the aqueous cleavage of the Si-N bond of Si(NH2)2F-NHSiH3 (a cluster model of silicon nitride) by HF, no further explicit waters, etchant at 1 mol/L, associative path; B3LYP-D4/C-PCM (remark: this method missed its lab check; probably overstates the barrier, as another protonated group would leave first; ωB97M-V's Si-N barriers are far below those from measured etch rates); Gibbs energy rise at 25 °C (between the two points that set ωB97M-V's barrier) 105.4 kJ/mol
aqueous cleavage of the B-O bond of B(OH)2-OSi(OH)3 (a cluster model of borosilicate glass) by HF with HCl, associative reaction path, 1 M etchant as a preformed complex, 3 added explicit waters; B3LYP-D4/C-PCM (remark: this method missed its lab check); Gibbs energy rise at 25 °C (between the two points that set ωB97M-V's barrier) 30.1 kJ/mol
Al–O scission reaction between H₃PO₄ and a water-solvated aluminum silicate cluster (Al(OH)₂(H₂O)-OSi(OH)₃), explicit solvation by 3 further H2O, 1 mol dm⁻³ etchant, mechanism in which the metal first coordinates the new ligand; B3LYP-D4/C-PCM (remark: this method missed its lab check; the metal has fewer neighbors than in many solids, so may react far more easily than its film; the metal may hold too few waters; ωB97M-V's barriers on metals are below measured ones; forms with a further bridge, which can be much lower, were left out); Gibbs energy rise at 25 °C (between the two points that set ωB97M-V's barrier) 36.6 kJ/mol
the aqueous cleavage of the Ge-O bond of GeCl3-OGeH3 (a cluster model of GeO2) by acid hydrolysis with H3O⁺, 3 further explicit waters, etchant at 1 mol/L, associative path; B3LYP-D4/C-PCM (remark: this method missed its lab check); Gibbs energy rise at 25 °C (between the two points that set ωB97M-V's barrier) 69.5 kJ/mol
aqueous-phase F⁻ attack that cleaves the Si–N bond of the SiN_x model cluster Si(OH)₃-NH₂, microsolvated by 4 extra waters, 1 mol/L etchant, associative route; B3LYP-D4/C-PCM (remark: this method missed its lab check; ωB97M-V's Si-N barriers are far below those from measured etch rates); Gibbs energy rise at 25 °C (between the two points that set ωB97M-V's barrier) 48.0 kJ/mol
aqueous cleavage of the Ge-O bond of GeH2(SiH3)-OH (a cluster model of SiGe) by OH⁻, microsolvated by 3 extra waters, 1 mol/L etchant, associative route; B3LYP-D4/C-PCM (remark: this method missed its lab check); Gibbs energy rise at 25 °C (between the two points that set ωB97M-V's barrier) 42.3 kJ/mol
Si–N bond cleavage in Si(NH₂)₃-NHSiH₃ (silicon nitride cluster model) via acid hydrolysis with aqueous H₃O⁺, microsolvated by 3 extra waters, 1 mol/L etchant, associative route; B3LYP-D4/C-PCM (remark: this method missed its lab check; probably overstates the barrier, as another protonated group would leave first; another path, with a much lower barrier, may be taken instead; ωB97M-V's Si-N barriers are far below those from measured etch rates); Gibbs energy rise at 25 °C (between the two points that set ωB97M-V's barrier) 66.9 kJ/mol
aqueous Si-Ge oxidation by CH3CO3H (SiGe cluster model: Si(GeH₃)₂(OH)-GeH₃), reactants plus 3 explicit H2O, etchant conc. 1 M, multistep oxidative route; B3LYP-D4/C-PCM (remark: this method missed its lab check; ωB97M-V's barriers for Ge and SiGe are far above those from measured etch rates); Gibbs energy rise at 25 °C (between the two points that set ωB97M-V's barrier) 78.3 kJ/mol
OH⁻-mediated Si–N bond breaking in the Si(NHSiH₃)₂(OH)-NHSiH₃ cluster model of silicon nitride in water, microsolvated by 3 extra waters, 1 mol/L etchant, associative route; B3LYP-D4/C-PCM (remark: this method missed its lab check; ωB97M-V's Si-N barriers are far below those from measured etch rates); Gibbs energy rise at 25 °C (between the two points that set ωB97M-V's barrier) 81.6 kJ/mol
the aqueous cleavage of the Si-O bond of SiF-O at a corner of the cage Si4O6, whose other corners bear H (a cluster model of SiO2) by OH⁻, 3 further explicit waters, etchant at 1 mol/L, associative path; B3LYP-D4/C-PCM (remark: this method missed its lab check); Gibbs energy rise at 25 °C (between the two points that set ωB97M-V's barrier) 30.6 kJ/mol
water-only wet etch step on an oxidized Ta nitride surface (cluster TaO(OH)₂-NHTaO(OH)₂, Ta-N bond hydrolyzed), hydrolysis pathway, in pure water, 3 extra water molecules treated explicitly; B3LYP-D4/C-PCM (remark: this method missed its lab check; the metal has fewer neighbors than in many solids, so may react far more easily than its film; the metal may hold too few waters; ωB97M-V's barriers on metals are below measured ones; forms with a further bridge, which can be much lower, were left out); Gibbs energy rise at 25 °C (between the two points that set ωB97M-V's barrier) 36.0 kJ/mol
Si-Ge bond breaking by H2O in the water-solvated SiH(GeH₃)(OH)-GeH₃ cluster model of SiGe, neat H₂O, direct path not via an adduct, 3 added explicit H₂O; B3LYP-D4/C-PCM (remark: this method missed its lab check; ωB97M-V's barriers for Ge and SiGe are far above those from measured etch rates); Gibbs energy rise at 25 °C (between the two points that set ωB97M-V's barrier) 92.6 kJ/mol